{"compound": "O vacancy with added NH near the interface of amorphous SiO₂ on amorphous InGaZnO₄", "system": "1.3 angstroms inside the InGaZnO₄ (amorphous) from interface 1", "method": "r2SCAN", "remark": "one site in one model; one charge is only metastable; the glass itself may hold the carrier; the passivant doesn't stay bonded at the defect; includes a wider rearrangement of the stack; an unsure charge correction; the same calculation in HSE06 missed its lab check", "trap energy E_T − E_V for the +4/+3 transition, with respect to the a-InGaZnO₄ valence band [eV]": -0.60}